Relaxed structures from a DFT study of these cases:
- an As vacancy with added F near the interface of Al2O3 on cation-terminated In0.5Ga0.5As(001)
- an As vacancy near the interface of Al2O3 on cation-terminated In0.5Ga0.5As(001)

They can include metastable forms and reference structures, such as a clean host or a free molecule. Learned potentials proposed many of the starting structures, and made any amorphous part.

A periodic cell (Al58As47FGa28H2In28O98, charge +2), relaxed in HSE06:
262
Lattice="11.849 0 0 0 11.7451 0 0.4268 0.5867 31.418" pbc="T T T"
In 6.518 5.641 0.026
In 0.501 0.108 0.069
Ga 9.093 3.139 0.088
O 7.887 10.592 0.134
Ga 2.671 3.309 0.234
In 11.427 6.612 0.278
In 6.154 0.05 0.471
Ga 2.93 9.161 0.841
Ga 8.981 9.273 0.848
As 4.408 4.727 1.525
As 7.664 1.806 1.664
As 10.274 4.707 1.66
As 1.703 1.667 1.832
As 1.558 7.467 1.825
As 7.547 7.459 1.757
As 10.574 10.771 1.883
As 4.448 10.613 2.011
In 0.068 3.218 3.11
In 5.949 3.26 3.077
Ga 9.047 0.364 3.215
Ga 3.122 6.078 3.176
Ga 8.907 6.066 3.242
In 6.02 8.952 3.286
In 0.105 9.111 3.312
Ga 3.034 0.338 3.391
As 1.707 4.63 4.63
As 7.661 10.531 4.62
As 4.494 1.789 4.72
As 10.341 1.835 4.711
As 7.542 4.619 4.697
As 4.358 7.579 4.732
As 10.327 7.566 4.676
As 1.707 10.538 4.795
In 6.069 0.234 6.118
In 11.914 0.306 6.144
Ga 3.062 3.209 6.141
In 0.121 6.119 6.105
Ga 8.984 9.066 6.119
Ga 8.95 3.219 6.174
In 5.997 6.126 6.155
Ga 3.054 9.068 6.218
As 1.692 1.746 7.622
As 7.623 1.71 7.644
As 4.414 4.658 7.638
As 10.353 4.68 7.616
As 1.674 7.585 7.648
As 7.6 7.617 7.609
As 4.458 10.542 7.63
As 10.336 10.544 7.606
Ga 3.07 0.268 9.048
Ga 8.978 6.15 9.046
Ga 8.992 0.243 9.092
In 6.02 3.188 9.075
In 11.931 3.198 9.08
Ga 3.053 6.117 9.078
In 6.018 9.063 9.102
In 11.918 9.08 9.065
As 7.621 4.679 10.542
As 10.33 7.601 10.548
As 1.683 10.555 10.522
As 4.435 1.714 10.553
As 10.368 1.709 10.584
As 1.669 4.681 10.564
As 4.436 7.549 10.566
As 7.615 10.528 10.58
Ga 3.068 3.206 11.95
Ga 3.025 9.038 11.919
In 6.062 0.293 12.026
In 11.986 0.258 12.049
Ga 8.983 3.207 11.981
In 11.934 6.167 12.011
Ga 8.963 9.037 12.012
In 6.046 6.11 12.059
As 4.418 10.464 13.348
As 1.766 1.781 13.51
As 7.615 1.826 13.508
As 4.415 4.601 13.499
As 10.361 4.675 13.502
As 1.633 7.673 13.499
As 10.352 10.494 13.463
As 7.66 7.548 13.572
Ga 9.059 0.327 14.825
Ga 2.962 6.077 14.794
Ga 3.101 11.9 14.795
In 11.948 3.194 14.916
In 5.923 9.01 14.87
Ga 8.961 5.99 15.043
In 11.83 9.032 15.035
In 5.976 3.207 15.062
F 1.637 4.938 15.595
As 7.604 10.606 16.15
As 4.663 1.298 16.332
As 1.578 10.696 16.282
As 4.398 7.442 16.382
As 10.393 1.693 16.48
As 7.608 4.575 16.586
As 10.364 7.419 16.619
Ga 2.849 8.975 17.414
Ga 8.772 9.067 17.566
In 6.358 6.475 17.859
In 0.343 0.55 18.028
Ga 8.89 2.896 18.035
In 6.461 11.965 18.082
Ga 3.427 1.997 18.199
O 1.474 7.957 18.216
O 7.307 8.227 18.419
O 1.613 2.176 18.546
In 11.941 6.419 18.512
O 7.922 1.515 18.93
O 4.455 3.27 19.033
H 9.68 3.79 19.03
O 2.858 9.984 19.07
O 8.746 10.203 19.121
O 3.44 5.999 19.521
O 3.993 0.83 19.614
Al 1.376 9.029 19.613
O 5.768 10.469 19.63
O 0.693 4.744 19.678
Al 4.617 4.802 19.83
O 6.104 5.816 19.825
Al 7.207 9.37 19.801
O 11.52 9.361 19.87
O 11.666 11.801 19.947
Al 1.175 3.067 20.023
Al 4.005 10.873 20.119
Al 10.206 10.691 20.162
O 11.68 6.973 20.543
Al 4.427 2.282 20.721
Al 8.037 1.486 20.777
O 11.51 2.578 20.791
O 6.303 2.182 20.929
O 2.253 8.295 20.948
Al 3.125 6.804 20.986
O 9.61 0.53 21.118
O 2.607 3.022 21.076
O 7.165 8.264 21.209
Al 0.451 5.529 21.274
O 4.796 4.02 21.442
Al 6.213 6.723 21.391
Al 10.999 8.402 21.405
O 9.577 9.57 21.406
O 8.588 3.117 21.496
Al 11.465 0.916 21.66
O 3.199 10.615 21.758
Al 10.317 3.311 21.945
Al 6.749 3.693 21.949
O 7.394 11.914 21.928
O 2.112 5.676 21.965
O 4.562 6.937 21.989
O 4.356 1.131 22.19
O 10.957 4.935 22.254
O 1.301 0.957 22.382
O 6.951 5.454 22.382
Al 3.061 4.13 22.469
O 9.899 7.44 22.506
Al 8.491 8.585 22.52
O 0.373 9.071 22.546
Al 2.188 9.245 22.46
Al 6.041 1.057 22.657
Al 9.029 11.506 22.824
Al 2.886 12.066 22.857
O 10.91 11.442 22.995
O 11.052 2.301 23.205
O 6.561 2.678 23.375
Al 10.281 6.076 23.53
O 1.619 3.779 23.62
O 2.914 8.122 23.631
O 4.165 4.784 23.717
O 8.587 9.984 23.681
Al 1.098 2.077 23.799
Al 3.836 6.589 23.847
O 7.618 7.714 23.842
Al 11.856 10.261 23.829
O 8.887 1.185 23.949
O 1.862 10.379 24.033
Al 7.268 6.019 24.078
O 8.956 5.209 24.259
O 2.835 1.308 24.361
O 11.78 6.389 24.439
O 6.237 12.194 24.399
Al 7.383 1.775 24.625
O 5.328 6.838 24.737
Al 1.201 5.141 24.752
Al 10.343 1.705 24.919
Al 2.448 9.015 25.09
Al 8.209 8.96 25.113
O 12.121 1.47 25.225
O 11.066 9.589 25.238
Al 5.058 4.645 25.256
O 6.812 4.784 25.252
O 2.65 5.978 25.258
O 6.396 9.561 25.412
O 9.515 7.584 25.543
Al 8.561 4.163 25.723
Al 11.441 7.803 25.711
O 10.278 3.388 25.769
Al 3.722 1.476 25.902
Al 5.437 8.179 25.917
Al 6.12 11.233 25.893
O 4.648 3.034 25.974
O 7.88 2.536 26.069
O 1.286 8.351 26.196
O 3.768 8.785 26.202
O 9.779 0.524 26.283
O 1.062 4.33 26.321
O 4.611 11.827 26.548
O 8.635 9.719 26.696
Al 10.321 10.532 26.709
Al 0.763 1.077 26.844
O 4.554 5.372 26.9
Al 2.647 5.128 27.035
O 2.418 1.506 27.129
Al 11.442 3.694 27.101
O 11.176 6.597 27.052
Al 9.411 6.675 27.055
O 6.618 7.477 27.081
O 12.125 11.203 27.061
O 6.981 12.08 27.227
O 8.754 5.067 27.258
Al 8.495 1.306 27.392
Al 2.636 8.121 27.588
Al 4.877 3.685 27.745
O 11.571 2.094 27.869
O 1.949 6.484 27.98
Al 7.671 8.853 28.039
Al 5.633 6.346 28.124
O 3.128 3.831 28.213
O 10.861 9.474 28.211
O 4.207 7.581 28.376
O 6.098 9.711 28.435
Al 5.446 12.145 28.375
O 4.934 2.119 28.481
O 8.801 2.697 28.537
O 6.287 4.635 28.469
Al 12.14 6.23 28.452
O 8.9 7.486 28.465
Al 0.403 10.434 28.612
Al 8.027 4.245 28.727
O 11.777 4.519 28.692
O 1.999 9.551 28.67
Al 3.104 1.975 28.766
O 9.267 12.084 28.838
O 3.744 11.924 29.148
Al 10.614 1.41 29.241
Al 5.224 8.574 29.418
Al 10.026 8.495 29.459
O 8.478 9.527 29.511
O 11.473 7.209 29.684
O 11.793 11.783 29.721
O 6.195 7.117 29.751
Al 3.059 10.49 29.753
Al 8.099 11.178 29.79
O 6.541 12.042 29.846
O 1.736 2.145 29.919
Al 0.652 3.549 30.027
O 8.32 4.763 30.448
O 10.902 2.693 30.564
O 4.202 9.384 30.569
H 4.146 3.252 30.685
O 1.502 4.651 31.081
O 10.46 8.801 31.189
O 2.169 10.783 31.237

A periodic cell (Al58As47FGa28H2In28O98, charge +2), relaxed in HSE06:
262
Lattice="11.849 0 0 0 11.7451 0 0.4268 0.5867 31.418" pbc="T T T"
In 6.514 5.643 0.02
In 0.496 0.111 0.059
Ga 9.092 3.143 0.085
O 7.881 10.591 0.129
Ga 2.662 3.318 0.233
In 11.427 6.614 0.272
In 6.153 0.055 0.465
Ga 2.929 9.168 0.834
Ga 8.98 9.277 0.842
As 4.402 4.741 1.527
As 7.658 1.815 1.662
As 10.269 4.716 1.661
As 1.692 1.677 1.831
As 1.554 7.48 1.826
As 7.54 7.469 1.754
As 10.567 10.783 1.878
As 4.442 10.626 2.008
In 0.063 3.232 3.114
In 5.946 3.275 3.076
Ga 9.042 0.378 3.215
Ga 3.121 6.099 3.179
Ga 8.904 6.081 3.241
In 6.017 8.97 3.284
In 0.102 9.128 3.309
Ga 3.03 0.356 3.388
As 1.7 4.656 4.633
As 7.653 10.553 4.626
As 4.486 1.81 4.722
As 10.331 1.853 4.717
As 7.536 4.639 4.698
As 4.354 7.605 4.739
As 10.32 7.589 4.678
As 1.7 10.561 4.794
In 6.065 0.263 6.124
In 11.909 0.327 6.149
Ga 3.056 3.237 6.14
In 0.119 6.151 6.109
Ga 8.981 9.093 6.123
Ga 8.94 3.243 6.18
In 5.998 6.152 6.158
Ga 3.049 9.1 6.223
As 1.684 1.779 7.623
As 4.407 4.69 7.64
As 10.348 4.709 7.617
As 7.599 7.646 7.617
As 4.447 10.582 7.642
As 10.329 10.573 7.617
As 7.609 1.743 7.659
As 1.663 7.628 7.658
Ga 3.061 0.317 9.062
Ga 8.988 0.28 9.102
In 6 3.221 9.092
In 11.918 3.224 9.084
Ga 3.048 6.156 9.073
Ga 8.987 6.185 9.053
In 6.016 9.101 9.099
In 11.912 9.122 9.09
As 7.63 4.705 10.54
As 1.654 10.635 10.545
As 10.362 1.747 10.603
As 4.404 1.77 10.589
As 1.661 4.717 10.557
As 4.426 7.592 10.565
As 10.342 7.624 10.573
As 7.608 10.567 10.582
Ga 3.018 9.111 11.893
In 6.054 0.338 12.025
Ga 8.987 3.248 12.008
Ga 3.004 3.25 11.989
In 6.069 6.16 12.031
In 11.933 6.157 12.038
Ga 8.964 9.078 12.009
In 11.988 0.353 12.117
As 4.392 10.527 13.344
As 7.607 1.858 13.518
As 4.436 4.639 13.504
As 10.36 4.693 13.548
As 1.619 7.739 13.49
As 10.35 10.529 13.465
As 1.69 1.926 13.636
As 7.646 7.605 13.56
Ga 3.34 6.471 14.604
Ga 9.036 0.338 14.832
Ga 3.067 11.976 14.782
In 5.971 9.137 14.854
Ga 8.982 6.082 15.039
In 5.989 3.239 15.096
In 11.779 9.052 15.074
In 11.818 3.276 15.181
As 7.608 10.65 16.193
As 4.659 1.314 16.323
As 1.572 10.713 16.257
As 4.51 7.57 16.424
As 10.337 1.605 16.545
As 7.663 4.584 16.57
F 0.667 4.792 16.59
As 10.36 7.439 16.656
Ga 2.825 8.996 17.395
Ga 8.776 9.077 17.576
In 6.432 6.442 17.871
In 0.346 0.484 18.06
Ga 8.878 2.86 18.068
O 1.495 7.877 18.136
In 6.408 11.965 18.122
Ga 3.418 1.968 18.199
In 0.255 6.189 18.301
O 7.314 8.221 18.42
O 1.611 2.106 18.57
O 7.884 1.501 18.954
O 4.449 3.234 19.037
H 9.646 3.776 19.058
O 2.8 9.936 19.063
O 8.719 10.211 19.13
O 3.443 5.967 19.501
O 4.007 0.786 19.599
Al 1.321 8.882 19.579
O 5.735 10.426 19.626
O 0.718 4.666 19.669
Al 4.619 4.771 19.823
O 6.105 5.791 19.821
O 11.492 9.338 19.808
Al 7.193 9.355 19.805
Al 1.175 3.001 20.043
O 11.652 11.771 19.975
Al 3.964 10.822 20.105
Al 10.194 10.665 20.162
O 11.754 6.964 20.431
Al 4.416 2.247 20.728
Al 8.022 1.459 20.795
O 11.496 2.537 20.792
O 6.287 2.152 20.945
O 2.264 8.254 20.924
Al 3.13 6.764 20.974
O 9.589 0.503 21.128
O 2.612 2.971 21.087
Al 0.456 5.521 21.211
O 7.16 8.24 21.204
Al 10.997 8.344 21.333
O 4.79 3.998 21.438
Al 6.213 6.701 21.389
O 9.582 9.523 21.384
O 8.577 3.093 21.502
Al 11.448 0.885 21.668
O 3.18 10.586 21.747
Al 10.313 3.291 21.935
O 2.11 5.639 21.942
O 7.376 11.887 21.941
Al 6.737 3.668 21.954
O 4.561 6.909 21.981
O 4.341 1.096 22.195
O 10.97 4.918 22.208
O 1.287 0.933 22.387
O 6.95 5.428 22.375
Al 2.17 9.211 22.429
Al 3.056 4.104 22.466
O 9.903 7.388 22.453
Al 8.503 8.553 22.503
O 0.355 9.039 22.497
Al 6.023 1.032 22.667
Al 9.013 11.492 22.833
Al 2.867 12.029 22.86
O 10.893 11.421 23
O 11.038 2.289 23.208
O 6.544 2.658 23.383
Al 10.294 6.038 23.492
O 1.619 3.755 23.621
O 2.898 8.094 23.61
O 4.161 4.765 23.712
O 8.591 9.953 23.666
Al 1.095 2.056 23.8
Al 3.831 6.569 23.837
O 7.625 7.688 23.827
Al 11.838 10.216 23.796
O 8.874 1.168 23.956
O 1.841 10.346 24.005
Al 7.288 5.994 24.062
O 8.969 5.181 24.238
O 2.827 1.276 24.364
O 11.773 6.364 24.427
O 6.226 12.176 24.409
Al 7.37 1.759 24.634
Al 1.199 5.121 24.744
O 5.319 6.822 24.731
Al 10.338 1.692 24.916
Al 8.205 8.938 25.102
Al 2.436 8.989 25.068
O 12.114 1.464 25.227
Al 5.061 4.636 25.248
O 6.819 4.774 25.244
O 11.061 9.562 25.222
O 2.645 5.962 25.251
O 6.392 9.542 25.403
O 9.503 7.567 25.541
Al 8.565 4.148 25.717
Al 11.431 7.779 25.698
O 10.274 3.374 25.77
Al 3.719 1.461 25.899
Al 5.428 8.163 25.908
Al 6.116 11.212 25.9
O 4.648 3.022 25.969
O 7.876 2.526 26.073
O 1.277 8.331 26.182
O 3.757 8.774 26.183
O 9.777 0.51 26.282
O 1.058 4.32 26.317
O 4.609 11.815 26.556
O 8.63 9.707 26.685
Al 10.319 10.516 26.695
Al 0.758 1.065 26.842
O 4.553 5.361 26.894
Al 2.643 5.12 27.026
O 11.169 6.585 27.047
O 12.12 11.189 27.05
O 2.414 1.496 27.126
Al 11.44 3.683 27.097
Al 9.405 6.664 27.053
O 6.613 7.467 27.076
O 6.979 12.068 27.228
O 8.751 5.055 27.253
Al 8.494 1.293 27.39
Al 2.628 8.114 27.573
Al 4.874 3.675 27.739
O 11.57 2.085 27.869
O 1.944 6.476 27.973
Al 7.666 8.845 28.029
Al 5.628 6.337 28.117
O 3.124 3.824 28.207
O 10.852 9.467 28.205
Al 12.136 6.223 28.447
O 4.201 7.578 28.362
O 6.093 9.705 28.426
Al 5.438 12.138 28.371
O 4.93 2.113 28.481
O 8.81 2.688 28.538
O 6.286 4.625 28.464
O 8.894 7.477 28.463
Al 0.393 10.43 28.606
Al 8.027 4.235 28.722
O 11.773 4.513 28.687
O 1.99 9.545 28.661
Al 3.099 1.969 28.761
O 9.26 12.076 28.839
O 3.736 11.92 29.147
Al 10.599 1.413 29.236
Al 5.215 8.569 29.408
Al 10.02 8.489 29.454
O 8.469 9.519 29.506
O 6.183 7.11 29.746
O 11.468 7.204 29.679
Al 3.049 10.484 29.744
O 11.788 11.782 29.713
Al 8.089 11.169 29.784
O 6.532 12.035 29.845
O 1.736 2.147 29.921
Al 0.648 3.548 30.023
O 8.318 4.761 30.443
O 10.899 2.692 30.564
O 4.194 9.38 30.561
H 4.147 3.271 30.688
O 1.493 4.656 31.076
O 10.457 8.801 31.184
O 2.162 10.783 31.231

A periodic cell (Al58As47FGa28H2In28O98, charge +1, net moment 1 μB), relaxed in HSE06:
262
Lattice="11.849 0 0 0 11.7451 0 0.4268 0.5867 31.418" pbc="T T T"
In 6.498 5.644 0.022
In 0.491 0.11 0.068
Ga 9.078 3.145 0.084
O 7.862 10.587 0.139
Ga 2.663 3.313 0.24
In 11.418 6.606 0.274
In 6.136 0.053 0.478
Ga 2.909 9.16 0.827
Ga 8.963 9.27 0.846
As 4.395 4.727 1.523
As 7.651 1.809 1.659
As 10.258 4.706 1.657
As 1.689 1.666 1.829
As 1.544 7.466 1.819
As 7.528 7.458 1.751
As 10.558 10.77 1.873
As 4.425 10.607 2.005
In 0.049 3.212 3.111
In 5.935 3.258 3.079
Ga 9.032 0.361 3.212
Ga 3.106 6.076 3.175
Ga 8.889 6.065 3.24
In 5.999 8.949 3.284
In 0.086 9.109 3.308
Ga 3.015 0.332 3.391
As 1.691 4.625 4.622
As 7.644 10.527 4.61
As 4.477 1.783 4.713
As 10.324 1.828 4.708
As 7.527 4.617 4.693
As 4.342 7.572 4.728
As 10.309 7.563 4.67
As 1.688 10.532 4.791
In 6.053 0.227 6.116
Ga 3.044 3.203 6.139
In 0.103 6.112 6.102
Ga 8.964 9.063 6.119
In 11.895 0.297 6.151
Ga 8.933 3.214 6.175
In 5.981 6.119 6.162
Ga 3.033 9.057 6.218
As 1.675 1.741 7.616
As 7.605 1.704 7.635
As 4.395 4.647 7.633
As 10.34 4.672 7.608
As 1.652 7.575 7.642
As 7.583 7.614 7.604
As 4.442 10.531 7.617
As 10.314 10.536 7.605
Ga 3.053 0.254 9.042
Ga 8.967 6.146 9.044
Ga 8.971 0.243 9.097
In 5.998 3.172 9.079
In 11.912 3.188 9.086
Ga 3.031 6.104 9.079
In 5.997 9.057 9.105
In 11.892 9.064 9.071
As 4.42 1.684 10.548
As 7.609 4.667 10.517
As 1.662 10.546 10.503
As 10.35 1.704 10.584
As 1.658 4.659 10.563
As 4.407 7.544 10.554
As 10.312 7.587 10.552
As 7.591 10.529 10.571
Ga 2.99 9.028 11.92
In 11.968 0.239 12.048
Ga 3.047 3.164 11.955
Ga 8.965 3.213 11.99
In 6.035 6.103 12.028
In 11.924 6.143 12.019
Ga 8.938 9.042 12.014
In 6.041 0.274 12.053
As 4.372 10.454 13.361
As 1.743 1.741 13.523
As 7.603 1.817 13.51
As 4.431 4.564 13.451
As 10.317 4.692 13.501
As 7.618 7.548 13.53
As 1.587 7.694 13.489
As 10.348 10.481 13.453
Ga 2.983 6.083 14.675
Ga 9.047 0.302 14.824
In 11.876 3.15 14.88
In 5.905 9.003 14.864
Ga 3.046 11.847 14.858
In 5.976 3.208 15.081
Ga 9.029 6.147 15.071
In 11.695 8.944 15.097
F 1.649 4.876 15.432
As 7.602 10.575 16.141
As 4.674 1.263 16.328
As 4.36 7.384 16.35
As 1.547 10.569 16.315
As 10.41 1.633 16.503
As 7.667 4.57 16.536
As 10.434 7.322 16.731
Ga 2.881 8.936 17.535
Ga 8.818 8.989 17.494
In 6.402 6.46 17.781
In 0.381 0.433 18.047
Ga 8.915 2.89 18.025
In 1.832 5.618 18.102
In 6.51 11.928 18.079
Ga 3.464 1.908 18.221
O 1.533 7.723 18.187
O 7.307 8.211 18.387
O 1.651 2.056 18.625
O 7.934 1.515 18.931
O 3.388 9.881 18.942
O 4.405 3.278 19.039
H 9.685 3.765 19.047
O 8.771 10.166 19.072
O 3.433 5.955 19.538
O 4.071 0.822 19.657
O 0.867 4.62 19.747
Al 0.865 8.247 19.693
O 5.958 10.561 19.714
Al 4.684 4.771 19.846
O 6.098 5.837 19.788
O 11.303 9.231 19.828
Al 7.271 9.351 19.765
O 11.669 11.693 19.97
Al 1.23 2.93 20.114
Al 10.164 10.651 20.132
Al 4.151 10.84 20.112
O 11.835 7.041 20.675
Al 8.046 1.472 20.769
Al 4.449 2.262 20.753
O 11.52 2.504 20.807
O 2.252 8.3 20.829
O 6.321 2.192 20.939
Al 3.154 6.839 21.023
O 9.613 0.52 21.104
O 2.662 2.942 21.159
Al 0.498 5.503 21.224
O 7.188 8.253 21.193
Al 6.252 6.719 21.357
O 8.607 3.104 21.506
O 4.824 4.026 21.451
Al 10.9 8.411 21.465
O 9.513 9.639 21.479
Al 11.464 0.835 21.623
O 3.248 10.611 21.739
Al 10.338 3.279 21.934
Al 6.797 3.679 21.956
O 2.168 5.667 21.965
O 4.607 6.941 21.961
O 7.412 11.932 21.959
O 4.385 1.125 22.23
O 10.971 4.926 22.183
Al 2.168 9.268 22.342
O 1.293 0.928 22.378
O 6.986 5.451 22.359
Al 3.083 4.114 22.489
O 9.827 7.426 22.501
Al 8.427 8.607 22.548
O 0.347 9.112 22.503
Al 6.061 1.058 22.68
Al 9.03 11.484 22.817
Al 2.897 12.05 22.845
O 10.902 11.459 23.017
O 11.061 2.34 23.244
O 6.584 2.686 23.392
Al 10.295 6.039 23.465
O 2.877 8.11 23.539
O 1.619 3.778 23.619
O 4.174 4.789 23.723
O 8.553 9.989 23.724
Al 1.086 2.07 23.785
Al 3.808 6.586 23.842
Al 11.868 10.278 23.821
O 7.576 7.717 23.863
O 8.903 1.176 23.957
O 1.865 10.382 23.991
Al 7.31 6.006 24.053
O 8.979 5.198 24.24
O 6.249 0.457 24.422
O 2.83 1.306 24.353
O 11.759 6.381 24.412
Al 7.407 1.771 24.633
Al 1.187 5.138 24.739
O 5.28 6.839 24.753
Al 10.353 1.709 24.915
Al 2.433 8.997 25.014
Al 8.183 8.961 25.14
O 12.127 1.465 25.228
O 6.828 4.811 25.249
O 2.629 5.99 25.241
O 11.059 9.595 25.221
Al 5.071 4.679 25.256
O 6.378 9.569 25.435
O 9.49 7.6 25.556
Al 8.573 4.167 25.723
Al 11.419 7.805 25.686
O 10.279 3.392 25.782
Al 3.719 1.491 25.89
Al 5.416 8.183 25.917
Al 6.118 11.245 25.908
O 4.647 3.056 25.971
O 7.881 2.547 26.076
O 1.274 8.349 26.143
O 3.741 8.8 26.147
O 9.779 0.533 26.297
O 1.057 4.342 26.317
O 4.611 11.851 26.558
O 8.627 9.733 26.71
Al 10.316 10.538 26.699
Al 0.765 1.08 26.844
O 4.544 5.386 26.899
Al 2.638 5.142 27.024
O 11.169 6.609 27.04
O 2.418 1.519 27.125
Al 11.445 3.698 27.104
Al 9.403 6.687 27.06
O 6.618 7.487 27.076
O 12.12 11.207 27.055
O 6.979 12.092 27.243
O 8.753 5.077 27.257
Al 8.495 1.316 27.399
Al 2.621 8.144 27.539
Al 4.866 3.697 27.738
O 11.575 2.1 27.872
O 1.943 6.507 27.959
Al 7.667 8.863 28.045
Al 5.627 6.357 28.111
O 3.117 3.848 28.208
O 10.854 9.479 28.207
O 4.204 7.614 28.324
Al 12.138 6.245 28.439
O 6.1 9.72 28.446
Al 5.437 12.168 28.378
O 4.925 2.139 28.489
O 8.802 2.711 28.539
O 6.283 4.645 28.454
O 8.892 7.491 28.476
O 1.993 9.563 28.642
Al 0.395 10.441 28.606
Al 8.021 4.255 28.722
O 11.778 4.533 28.688
Al 3.095 1.99 28.764
O 9.256 12.099 28.856
O 3.735 11.937 29.149
Al 10.61 1.419 29.241
Al 5.206 8.581 29.404
Al 10.023 8.503 29.46
O 8.477 9.537 29.515
O 6.159 7.114 29.746
O 11.473 7.219 29.677
Al 3.047 10.497 29.737
O 11.789 11.79 29.715
Al 8.082 11.186 29.793
O 1.727 2.155 29.915
O 6.527 12.055 29.852
Al 0.646 3.56 30.026
O 8.306 4.771 30.443
O 10.896 2.704 30.561
O 4.18 9.383 30.554
H 4.13 3.253 30.683
O 1.496 4.66 31.081
O 10.45 8.797 31.191
O 2.15 10.78 31.219
